First-principles data

Formula; Space group; System; Functional; Result; observed
type-a potassium copper fluoride; -; -; HSE06; highest phonon at Γ with LO-TO splitting 546 cm⁻¹; -
perovskite KCoF3; Pm-3m; -; r2SCAN+U; bulk modulus 82 GPa; bulk modulus 76.49 GPa (perovskite, 298 K, isothermal, ultrasonic pulse)
CsCu2I3; Cmcm; using the r2SCAN-rVV10 relaxed structure; HSE06; calculated band gap 3.24 eV; -
wurtzite cadmium selenide; -; -; HSE06+D3; electronic permittivity 5.94; electronic permittivity 6.2